ωB97X-D3(BJ) gives gaseous Al(acac)2⁻ (singlet, anion of: bis(acetylacetonato)aluminium) (remark: a ground state's spin is unsure) an Al(center)–O(ligand) distance of 1.762 Å, a θ_min(O–Al–O) of 104 ° and a widest O–Al–O angle of 113 °.